DFT results

Crystal  Case  Theory  Smallest bond length between O of the adsorbate and Rh of the surface [Å]  r(C–H) within the adsorbate [Å]  Length of the C–C bond in the adsorbed state [Å]  r(C–O) within the adsorbate [Å]
CH<sub>3</sub>CH<sub>2</sub>O(ads) on Rh(111) with an initial acetylacetonate coverage of 1.9 per nm²  1.57 nm² cell, acac: acetylacetonate  rev-vdW-DF2  2.13  1.10  1.51  1.44